Calculated properties

Compound	Space group	System	Functional	Remark	Result
orthorhombic iron diselenide	-	neutral Fe vacancy (VFe), 24-atom cell	PBE	doubtful: the moment doesn't fit the electron count, so bands are partly filled on this k-mesh	total spin moment ms of the cell 1.171 μB; max. atomic spin moment ms 0.331 μB
HfAsI	P3m1	neutral I vacancy, under -1% of biaxial strain in the (0001) plane (on the ordered crystal's own axes), 27-atom cell	PBE+D3(BJ)	doubtful	total spin moment ms of the cell 0.497 μB; max. atomic spin moment ms 0.051 μB
SnSSe	P63mc	P substituting for Se, under +0.75% of biaxial strain in the (0001) plane (on the ordered crystal's own axes), 1 in 8	PBE+D3(BJ)	-	total spin moment ms of the cell 1 μB; max. atomic spin moment ms 0.174 μB
MoSeTe	P-6m2	neutral Se on the Mo site (SeMo) (next to 6 Te), 24-atom cell	LDA	doubtful: the moment doesn't fit the electron count, so bands are partly filled on this k-mesh	total spin moment ms of the cell 0.666 μB; max. atomic spin moment ms 0.320 μB
LuGaO3	P3m1	Zr dopant on a Lu site (ZrLu), under -3.6% of biaxial strain in the (0001) plane (on the ordered crystal's own axes), 14.3% Zr	PBE	doubtful	total spin moment ms of the cell 0.000 μB; max. atomic spin moment ms 0.000 μB
ordered SnGe0.5Si1.5N4	Pm	neutral N vacancy (VN) (site 1 of 8), 28-atom cell	PBE	doubtful: the moment doesn't fit the electron count, so bands are partly filled on this k-mesh	total spin moment ms of the cell 0.791 μB; max. atomic spin moment ms 0.120 μB
yttrium orthoniobate	P21	neutral Nb vacancy (VNb), 24-atom cell	PBE	-	total spin moment ms of the cell 1 μB; max. atomic spin moment ms 0.534 μB
ordered Zr0.5Ti0.5NI	Pmm2	Se dopant on an I site (SeI) (3-fold site), 1 in 8	rVV10	doubtful	total spin moment ms of the cell 0.036 μB; max. atomic spin moment ms 0.013 μB
chromium(III) nitride	I4/mmm	O dopant on a N site (ON), 1 in 16	HSEsol	-	total spin moment ms of the cell 0.213 μB; max. atomic spin moment ms 2.430 μB
tetragonal rutile tin(IV) oxide	-	N dopant on an O site (NO), 1 in 16	PBE+D3	-	total spin moment ms of the cell 1 μB; max. atomic spin moment ms 0.880 μB
HfZr2S6	P-3m1	Bi dopant on a Hf site (BiHf), 1 in 4	rev-vdW-DF2	doubtful	total spin moment ms of the cell 0.285 μB; max. atomic spin moment ms 0.027 μB
Mg3Zn3S5Se	P3m1	Sb substituting for Zn (site 1 of 3), 1 in 12	PBEsol	doubtful: the moment doesn't fit the electron count, so bands are partly filled on this k-mesh	total spin moment ms of the cell 0.778 μB; max. atomic spin moment ms 0.183 μB
CaH12O6I2	P321	S dopant on an I site (SI), 1 in 4	PBEsol	-	total spin moment ms of the cell 0.999 μB; max. atomic spin moment ms 0.421 μB
strontium tin oxide	R-3	Al dopant on a Sn site (AlSn), 1 in 6	r2SCAN	-	total spin moment ms of the cell 1 μB; max. atomic spin moment ms 0.156 μB
CaCd2P2	P-3m1	Al dopant on a Cd site (AlCd), 1 in 12	r2SCAN	doubtful	total spin moment ms of the cell 0.000 μB; max. atomic spin moment ms 0.000 μB
ordered Hf0.25Ti0.75O2	Amm2	F dopant on an O site (FO) (site 5 of 6), 3.12% F	PBEsol	doubtful: the moment doesn't fit the electron count, so bands are partly filled on this k-mesh	total spin moment ms of the cell 0.896 μB; max. atomic spin moment ms 0.204 μB
ordered KBr0.5Cl0.5	P4/mmm	neutral K vacancy (VK) (next to 2 Br and 4 Cl), 32-atom cell	PBEsol	doubtful: the moment doesn't fit the electron count, so bands are partly filled on this k-mesh	total spin moment ms of the cell 0.621 μB; max. atomic spin moment ms 0.102 μB
C	-	N substituting for C in a sheet, 1 in 32	PBE+D3(BJ)	doubtful: the moment doesn't fit the electron count, so bands are partly filled on this k-mesh	total spin moment ms of the cell 0.554 μB; max. atomic spin moment ms 0.070 μB
ordered In0.25Ga0.75As	R3m	Fe dopant on a Ga site (FeGa) (site 2 of 3), 1 in 12	r2SCAN	doubtful: the moment doesn't fit the electron count, so bands are partly filled on this k-mesh	total spin moment ms of the cell 4.895 μB; max. atomic spin moment ms 3.578 μB
ordered W0.5Mo0.5Se1.5Te0.5	P3m1	In dopant on a W site (InW), 1 in 4	PBE+D3(BJ)	doubtful	total spin moment ms of the cell 0.358 μB; max. atomic spin moment ms 0.050 μB
ZnTiO2Cl2	-	S dopant on a Cl site (SCl) (next to 2 Ti) in a sheet, 1 in 8	PBEsol	-	total spin moment ms of the cell 1 μB; max. atomic spin moment ms 0.436 μB
CsKHI	P4mm	Te dopant on an I site (TeI), 1 in 8	PBEsol	-	total spin moment ms of the cell 1 μB; max. atomic spin moment ms 0.175 μB
gallium mononitride	-	neutral native N interstitial (N_i), 36-atom cell	PBE	-	total spin moment ms of the cell 1 μB; max. atomic spin moment ms 0.272 μB
AlS	-	Cd substituting for Al in a sheet, 1 in 18	LDA	doubtful	total spin moment ms of the cell 1 μB
GeHf3O8	P-4m2	neutral Hf vacancy (VHf) (site 1 of 2), 24-atom cell	PBEsol	-	total spin moment ms of the cell 4 μB; max. atomic spin moment ms 0.715 μB
WMo3O12	Pm	N substituting for O (site 10 of 12), 4.17% N	PBE	-	total spin moment ms of the cell 1 μB; max. atomic spin moment ms 0.849 μB
Hf2TiS3Se3	P3m1	Bi dopant on a S site (BiS) (site 3 of 3), 1 in 12	PBEsol	doubtful: the moment doesn't fit the electron count, so bands are partly filled on this k-mesh	total spin moment ms of the cell 0.514 μB; max. atomic spin moment ms 0.142 μB
Al2NP	P3m1	Ge dopant on a P site (GeP), 1 in 9	r2SCAN	doubtful: the moment doesn't fit the electron count, so bands are partly filled on this k-mesh	total spin moment ms of the cell 0.629 μB; max. atomic spin moment ms 0.142 μB
ordered LiTa0.5Nb0.5O3	R3	neutral Nb vacancy (VNb), 40-atom cell	PBE	-	total spin moment ms of the cell 5 μB; max. atomic spin moment ms 0.833 μB
NaYbS2	R-3m	neutral H interstitial (H_i), 28-atom cell	PBEsol	4f levels left out; 4f moments left out	total spin moment ms of the cell 1 μB; max. atomic spin moment ms 0.166 μB
nevskite (bismuth monoselenide)	-	neutral C interstitial (C_i), 36-atom cell	HSE06	-	total spin moment ms of the cell 1.984 μB; max. atomic spin moment ms 0.392 μB
WVS4	P-6m2	neutral vanadium on the W site, 24-atom cell	HSE06	-	total spin moment ms of the cell 4.135 μB; max. atomic spin moment ms 0.994 μB